Computed values

formula & space group & system & theory & remark & result \\
\hline
AlYO$_3$ & C2/m & - & MS1 & - & effective mass of electrons 0.47 m_0 \\
Cd3Mg2ZnSe5Te & Cm & - & PET-MAD-S 1.6+D3(BJ) (machine-learned potential) & - & formation energy -0.93 eV/atom \\
CaCuSn & Pnma & - & DFT-r2SCAN & - & density of states within about 0.4 eV of the Fermi energy 0.399 states/eV per atom \\
AgO & P4$_2$/mmc & - & DFT-PBEsol & - & bulk modulus 122 GPa \\
Sn$_4$PtS$_3$Se$_7$ & Cm & isolated sheet, 2 monolayers & rev-vdW-DF2 & doubtful & VBM depth below vacuum 6.24 eV \\
CoNi$_3$Al$_2$ & P4mm & neutral cobalt vacancy, pure-element reservoirs, 24-atom supercell & DFT-PBEsol & - & energy of formation 0.71 eV \\
Tl2O6BrCl & R3m & - & rVV10 & - & hole conductivity effective mass (directional harmonic mean) 1.486 m_0 \\
Cu$_2$HfSe$_3$ & P2$_1$/m & neutral selenium vacancy (next to 3 Cu and 1 Hf), pure-element reservoirs, 24-atom supercell & r²SCAN+D3(BJ) & - & energy of formation 3.37 eV \\